[PBEsol] AlGaYLa [No. 216]: V/N = 24.2 Å^3/atom